With r2SCAN+rVV10, we obtain for hexafluorobutadiene adsorbed on bare β-Si3N4(0001) (coverage 0.67 per nm², reacted: split into C2F3 (on N and Si), C2F2 (on N and Si) and F (on Si), 1 C-C and 1 C-F bonds opened) (remark: not checked against measurements; the surface is metastable, as it has a lower form; other products may be lower) a reactive adsorption energy from the gas (negative if exothermic) of -7.96 eV.
Calculations on the reaction O-H* + Hf(NEtMe)4 → O-Hf(NEtMe)3* + HNEtMe (first ligand exchange) on chlorinated α-Al2O3(0001), with 5.1 terminal Cl and 5.1 bridging OH per nm² (1.37 nm² cell) with ωB97M-V//r2SCAN+rVV10 (remark: r2SCAN+rVV10 missed its lab check on barriers; other bonds change too) yield a ΔE‡ (from an intermediate) of 1.90 eV, a ΔE‡ measured from the infinitely separated reactants of 0.44 eV and a reverse activation energy from an intermediate of 2.90 eV.
Calculations on a 6-layer stack of MoS2 in AbA CaC AbA BcB AbA BcB stacking (sites lettered from the bottom, anions in capitals) with rev-vdW-DF2 (remark: not checked against measurements) yield a fixed lattice constant (a = a_monolayer) of 3.163 Å, an electrostatic potential offset between vacuum plateaus (top minus bottom) of -63.4 mV and a 2D polarization P_z (+z upward, normal to the layers) of -0.561 pC/m.
With LAK + Landauer transport, we obtain for Mg at the Σ11 (113)[1-10] symmetric tilt grain boundary in fcc Rh (substituting for Rh, 2.78 solute atoms per nm²) (remark: the same calculation in r2SCAN missed its lab check on pure metals' clean boundaries; may not be converged) a solute contribution to the specific grain boundary resistance of 0.19 fΩ m², a Sharvin-corrected specific resistance of 0.376 fΩ m², an average electron reflection coefficient of 47.3 % and a Landauer conductance per unit cross-sectional area of 1.258 ×10¹⁵ S/m².
With RPBE//rev-vdW-DF2, we obtain for SiH3Cl adsorbed on Si-terminated CoSi2(111) precovered with 3.4 (EtCp) per nm² (1.49 nm² cell) (remark: the same calculation in rev-vdW-DF2 missed its lab check on clean surfaces; the layer has a lower arrangement that the search missed; the clean surface's cell may differ in width) an E_ads − E_ads(clean surface), positive if weaker of 0.05 eV.
With HSE, we obtain for a silicon–oxygen defect pair (Si_Y–O_i) in cubic Y2O3 (in its lowest form at each charge) (remark: not checked against measurements) a P_min (q = +1, E_F at VBM), lowest principal value of the elastic dipole tensor P_ij (P > 0 for expansion) of -6.8 eV, an intermediate principal component of the defect elastic dipole in charge state +1, Fermi energy at the valence-band maximum, positive for a defect that expands the host of -2.6 eV and a largest elastic dipole eigenvalue at charge +1, Fermi energy at the valence-band maximum (positive if the lattice expands) of 0.9 eV.
Calculations on B on N's site in BN in F-43m (charge +3, spin 1/2, about C1 symmetry, nucleus: B with 4 N at 1.53 to 1.61 Å, 2.32 Å from the atom with the most spin) with r2SCAN on HSE06 geometries (remark: this charge is never the stable one) yield a ¹¹B nuclear quadrupole coupling eQV_zz/h of 1.18 MHz and a spin-up minus spin-down electron count in the atom's Voronoi cell of 0.011 electrons.
Calculations on a carbon interstitial defect in alpha-As2Te3 in C2/m, #12 with r2SCAN+rVV10 with HSE06 band edges (remark: a lower state may be missing; unreliable, as a larger cell changes the relaxation energy greatly; this method missed its lab check on levels) yield a lattice reorganization energy λ (e⁻ capture, initial q = -1) of 0.26 eV and a ⟨ħω⟩ (e⁻ capture, initial q = -1) of 20 meV.
Calculations on interstitial Ga near the a-SiO2/a-InGaZnO4 interface in structure model 2 (0.9 Å into the amorphous InGaZnO4 from interface 2, bonded to 5 O at charge +3, bonded to 3 O + 1 Si at charge +1) with r²SCAN (remark: one site in one model; a metastable level in HSE06; the glass itself may hold the carrier; includes a wider rearrangement of the stack; not converged with the cell's size; its depth differs with its charge; the same calculation in HSE06 missed its lab check) yield a +2/+1 CTL referenced to the VBM of amorphous InGaZnO4 of 0.16 eV.
Calculations on an Al atom (bonded to 3 C, and to O of the surface) of intact adsorbed AlMe3 on bare monoclinic HfO2(-111) (coverage 0.76 per nm²) with HSE06 ΔSCF on r2SCAN+rVV10 geometries (remark: its lab check passed, but had no case like this; its calibration, in a metal, may not carry over) yield a BE(Al 2p3/2) relative to E_vac of the surface prior to adsorption (single-line experimental calibration) of 77.44 eV.
Calculations on Al3 Pd2 in P-3m1, #164 (D513 structure, in tension along [10-10], other stresses relaxed) with r²SCAN yield a transverse strain perpendicular to the loading direction and to [-12-10] at 1% tensile strain of -0.2 %, a transverse strain perpendicular to the loading direction and to [-12-10] at 2.5% tensile strain of -0.4 %, a transverse strain perpendicular to the loading direction and to [-12-10] at 5% tensile strain of -0.8 %, a transverse strain perpendicular to the loading direction and to [-12-10] at 7.5% tensile strain of -1.0 %, a transverse strain perpendicular to the loading direction and to [-12-10] at 10% tensile strain of -1.2 % and a transverse strain perpendicular to the loading direction and to [-12-10] at 12.5% tensile strain of -1.4 %.
With HSE, we obtain for a V_O–F complex near the Al2O3/GaN(0001) interface (4.8 Å into the amorphous Al2O3 from interface 1, the Ga face, (0001), of GaN against Al2O3) (remark: one site in one model) a net spin polarization N↑ − N↓ in charge state +1 of 0.00 Bohr magnetons, a nearest-neighbor distance of the F atom, to Al, charge state +1 of 1.766 Å and an IAO charge of the F atom, charge state +1 of -0.48 e.
Calculations on an extra B atom in amorphous Ti37Al27C36 (in one cell, at the highest saddle of the easiest endless path, with nearby atoms Al 2.01, Al 2.03, Al 2.20, Al 2.29, Ti 2.29 Å away, without zero-point energy) with PBEsol on rescaled r2SCAN geometries (remark: not checked against measurements; a most stable site has a host atom moved to another place, and a lower one may have been missed; for H in metallic glasses such barriers are mostly above the measured ones; a learned potential made the glass) yield a diffusion activation energy of 2.51 eV.
Calculations on the etch step (*Si)2(*SiH)Si• + COF2(g) → (*Si)2(*SiH)SiF + COF(g) (the dangling bond taking F from COF2) on (2×1) Si(100) with one hydrogen atom chemisorbed on each atom of the surface dimers (1.18 nm² cell) with rev-vdW-DF2//r2SCAN+rVV10 (remark: not checked against measurements) yield an energy of adsorption before reaction (negative = favourable) of -0.21 eV, a reaction energy ΔE_r (free reactants → free products) of -0.47 eV, an E(adsorbed products) − E(separated reactants) of -0.68 eV and an E_des of the gaseous product of 0.21 eV.
With RPBE//rev-vdW-DF2, we obtain for the surface step TiI4* + SiI3* → TiI3* + SiI4* on the Si/Ti-terminated (0001) face of Ti5Si3 (remark: the program warned about an electronic state; the barrier may be far too high, as the path may not begin at the reactant's lowest pose) an energy barrier measured from the isolated adsorbed reactants of 3.10 eV.
With rev-vdW-DF2, we obtain for a single N adatom on clean TaC(100) (remark: not checked against measurements) an energy change on adsorbing an isolated atom on the surface (negative if bound) of -5.414 eV.
With HSE, we obtain for F occupying the oxygen site in amorphous 3:2:1 In-Ga-Zn oxide (remark: a learned potential made the glass; not checked against measurements; a lower hop is often missed; one hop doesn't show how mobile it is) a σ(E_a) over sites, lowest single hop of F, q = +1 of 0.51 eV.
With HSE, we obtain for manganese at the aluminum position in Al7 B1 N8 in Cm, #8 (an ordered alloy, on the 4b site with 4 N neighbours at a mean 1.90 Å) (remark: less sure for a partly filled d or f shell; a charge may not be stable; the carriers may be the host's own; the host's gap may be too narrow; this method missed its lab check) a (-1/-2) level relative to the valence band maximum of 4.85 eV and a (-1/-2) level's depth below the conduction band minimum of 0.19 eV.
With PBEsol ΔSCF on r2SCAN+rVV10 geometries, we obtain for a surface Al atom (bonded to H and 3 N; 0.1 Å above the adsorbate-free surface's top heavy atom) beside reacted GeH4 (split into GeH3 (on N) and H (on Al)) on bare AlN(10-10) (coverage 1.08 per nm²) (remark: its lab check passed, but had no case like this; other products may be lower) an Al 2p3/2 binding energy shift relative to the substrate peak of 0.39 eV.
Calculations on the rupture of the boron–oxygen bond of B(OH)2–OSi(OH)3, a molecular model of borosilicate glass, through H3O⁺-mediated acid hydrolysis in water (6 further explicit waters, etchant at 1 mol/L, associative path) with r2SCAN-D4/SMD//B3LYP-D4 (remark: this method missed its lab check; the change with temperature is unreliable; probably too high, as the hydronium must stay beside the bond) yield a decadic logarithm of the Eyring–Polanyi rate per bond in s⁻¹ at 80 °C with etchant at 1 mol dm⁻³ of 4.4 and a decadic logarithm of the Eyring–Polanyi rate per bond in s⁻¹ at 160 °C with etchant at 1 mol dm⁻³ of 4.0.
With harmonic transition-state theory on rev-vdW-DF2, we obtain for the reaction Mo(PhEt)2* + O* → Mo(PhEt)* + cyclo[C(CH2CH3)(O)CHCHCHCHCH]* on Mo(110) (PhEt: ethylbenzene) (remark: this method missed its lab check on barriers; an adsorbate's ring lies on the surface, and has nearly left its metal; the path may rise further; only an estimate, as no saddle converged) a 300 °C reverse rate constant per site at unit coverages, log10(k/s⁻¹) of -13.5.
With G0W0@ωB97X-D3(BJ)//ωB97X-D3(BJ), we obtain for gaseous MoCp2(OMe)2 (name: bis(cyclopentadienyl)dimethoxomolybdenum) (remark: not checked against measurements) an electron binding energy of occupied level 19, numbered downward from the highest with degenerate levels taken together of 20.2 eV, an electron binding energy of occupied level 20, numbered downward from the highest with degenerate levels taken together of 20.8 eV, an electron binding energy of occupied level 21, numbered downward from the highest with degenerate levels taken together of 22.8 eV, an electron binding energy of occupied level 22, numbered downward from the highest with degenerate levels taken together of 27.2 eV, an electron binding energy of occupied level 23, numbered downward from the highest with degenerate levels taken together of 28.1 eV and an electron binding energy of occupied level 24, numbered downward from the highest with degenerate levels taken together of 28.7 eV.
With RPBE + Boltzmann transport, we obtain for L12 NbRu3 in Pm-3m (remark: the same calculation in r2SCAN missed its lab check) a phonon-limited electrical resistivity at 295 K of 13.9 uOhm cm and a phonon-limited electrical resistivity at 373 K of 17.9 uOhm cm.
With DD-r2SCAN, we obtain for interstitial N in monoclinic ZrO2 in P21/c (net spin 1 μB at charge -2 and 0 μB at charge -3) (remark: one charge is never the lowest (negative U); the carrier changes its orbital on the way; such barriers missed their lab check, and real ones can be far lower) a classical thermal barrier for electron capture from the 1D configuration-coordinate model, starting charge state -2 of 0.25 eV and an electron capture barrier from Marcus theory (initial charge state -2) of 0.11 eV.
Calculations on the ligand transfer F* + AlCl(CH3)2 → Cl* + AlF(CH3)2, which hands Cl to a top In atom (originally bonded to 6 F; already with 1 Cl in place of as many F) on InF3 surface with (01-12) orientation (1.17 nm² cell) with rev-vdW-DF2//r2SCAN+rVV10 (remark: r2SCAN+rVV10 missed its lab check on barriers; a barrierless path may exist; a higher saddle may lie on the way; a lower path may exist; other bonds change too; the barrier may be largely the molecule's release from another site) yield an E_a from the adsorbed state of 1.21 eV, a relative energy of the transition state, with the separated reactants as zero of -0.73 eV and a backward barrier from the adsorbed product state of 1.54 eV.
With HISS + transition-state theory with a kT/h prefactor, we obtain for oxygen vacancy near the a-HfO2/a-SiO2 interface (5.6 Å into the amorphous HfO2 from interface 2, total charge +1, reaction: H in the O vacancy → the vacancy + H on a nearby anion) (remark: one path at one site in one model; not checked against measurements) a log10 of the zero-point-energy-corrected forward reaction frequency in Hz (s⁻¹) at 125 °C of -30.0 and a log10 of the zero-point-energy-corrected forward reaction frequency in Hz (s⁻¹) at 400 °C of -12.2.
With B3LYP-D4/C-PCM, we obtain for the aqueous oxidation of the Si-Si bond of SiF3-SiH2BH3⁻ (a cluster model of boron-doped silicon) by H2O2 (3 further explicit waters, etchant at 1 mol/L, multistep oxidation) (remark: this method missed its lab check) a ΔG at 25 °C from the lower to the upper of the two points defining the ωB97M-V barrier of 72.2 kJ/mol.
With r2SCAN+rVV10, we obtain for Zn 2-atom cluster supported on TiN(111) with a complete NH layer occupying the next layer of N sites (lowest flat-lying form) (remark: an idealized termination) a minimum Zn-Zn interatomic distance in the cluster of 2.88 Å, a minimum distance to surface H atoms of 2.58 Å, a net atomic charge summed over the cluster, Bader method of 0.04 e, a μ_spin(cluster), Hirshfeld of 0.0 Bohr magnetons and an E_adh (vs. isolated cluster at its as-adsorbed geometry, positive if bound) of 0.46 eV.
With DD-PBE0 on r2SCAN geometries, we obtain for an extra In atom in amorphous CaMgSi2O6 (charge +2, Fermi level at mid-gap, mean over cells' lowest sites) (remark: not checked against measurements; a learned potential made the glass) an E_sol vs. isolated In atom of -1.56 eV.
Calculations on a V_O–N complex near the Al2O3/In0.5Ga0.5As(110) interface (0.3 Å into the amorphous Al2O3 from interface 1, the upper (110) face of In0.5Ga0.5As against Al2O3) with HSE (remark: one site in one model; includes a wider rearrangement of the stack; not checked against measurements) yield an energy required to remove the N atom to a free neutral atom at fixed defect charge 0 of 5.55 eV, an E_bind(N) (relative to the isolated atom, ε_F at the VBM of In0.5Ga0.5As, positive if exothermic) of 5.55 eV, a binding energy with respect to free atomic nitrogen for a mid-gap Fermi level in In0.5Ga0.5As (positive means favourable) of 5.55 eV and an energy gain on capture of a neutral N atom from vacuum (Fermi level at the In0.5Ga0.5As conduction-band minimum, positive if exothermic) of 5.55 eV.
With r2SCAN+rVV10, we obtain for a top Mg atom (originally bonded to 5 F) carrying 1 CF3COO (the surface has 1 F fewer) on MgF2 surface with (110) orientation (1.58 nm² cell) a Bader charge on Mg of 1.79 e, an overall QTAIM (Bader) charge of the ligands of -0.89 e, a Δz(Mg), outward positive of 0.14 Å, a shortest Mg–surface bond length of 1.99 Å and a N_b(Mg–surface), remaining of 5.
With r2SCAN+rVV10, we obtain for a wurtzite Al0.86B0.14N(0001) thin-film capacitor with its top and bottom W(111) electrodes shorted together (8 cation planes thick, ordered alloy with zigzag chains of the rarer cation, bcc W strained to fit the film, abrupt single-domain model, planes counted from the interface that the polarization points away from) (remark: not checked against measurements) a layer-projected DOS at the Fermi energy, cation layer 1 of 0.0073 per eV per cation, a layer-projected DOS at the Fermi energy, cation layer 2 of 0.00066 per eV per cation, a layer-projected DOS at the Fermi energy, cation layer 3 of 7.7e-05 per eV per cation, a layer-projected DOS at the Fermi energy, cation layer 4 of 1.2e-05 per eV per cation, a layer-projected DOS at the Fermi energy, cation layer 5 of 6.2e-05 per eV per cation and a layer-projected DOS at the Fermi energy, cation layer 6 of 0.00038 per eV per cation.